Computed values

Within DFT-r2SCAN, an interstitial oxygen atom (O_i) in zinc-blende GaAs (space group F-43m) (net charge -2 e) is found to have an O self-force constant (same in all directions) of 9.4 eV/Å².